Simulation summary

DFT (r2SCAN) run on Sc2TiNiCu2Al3 (Amm2) finished: shear modulus μ = 53.5 GPa, E-modulus = 139 GPa, transverse contraction ratio = 0.30, volumetric mass density = 4.80 g/cm^3, bulk modulus = 117 GPa, elastic anisotropy index Aᵁ = 4.9
DFT (r2SCAN) run on O6RuSr2Ti (P4/mmm) finished: shear modulus μ = 110 GPa, E-modulus = 278 GPa, transverse contraction ratio = 0.26, volumetric mass density = 5.80 g/cm^3, bulk modulus = 192 GPa, elastic anisotropy index Aᵁ = 0.15
DFT (r2SCAN) run on ZrPdAuAl (P63mc) finished: shear modulus μ = 63.5 GPa, E-modulus = 168 GPa, transverse contraction ratio = 0.32, volumetric mass density = 9.89 g/cm^3, bulk modulus = 156 GPa, elastic anisotropy index Aᵁ = 0.17
DFT (r2SCAN) run on CrO6SeSr (C2) finished: shear modulus μ = 49.5 GPa, E-modulus = 130 GPa, transverse contraction ratio = 0.31, volumetric mass density = 4.58 g/cm^3, bulk modulus = 106 GPa, elastic anisotropy index Aᵁ = 1.9
DFT (r2SCAN) run on Co4FeSc (F-43m) finished: shear modulus μ = 46.9 GPa, E-modulus = 129 GPa, transverse contraction ratio = 0.37, volumetric mass density = 7.37 g/cm^3, bulk modulus = 166 GPa, elastic anisotropy index Aᵁ = 1.4
DFT (r2SCAN) run on Ga5Mn2Ta (I4/mmm) finished: shear modulus μ = 63.1 GPa, E-modulus = 160 GPa, transverse contraction ratio = 0.27, volumetric mass density = 9.03 g/cm^3, bulk modulus = 112 GPa, elastic anisotropy index Aᵁ = 0.43
DFT (r2SCAN) run on Ge2Mg3PtY3 (P-62m) finished: shear modulus μ = 55.3 GPa, E-modulus = 135 GPa, transverse contraction ratio = 0.22, volumetric mass density = 5.80 g/cm^3, bulk modulus = 79.3 GPa, elastic anisotropy index Aᵁ = 0.37
DFT (r2SCAN) run on AgGaPdZn (F-43m) finished: shear modulus μ = 29.0 GPa, E-modulus = 81.1 GPa, transverse contraction ratio = 0.40, volumetric mass density = 9.68 g/cm^3, bulk modulus = 132 GPa, elastic anisotropy index Aᵁ = 6.5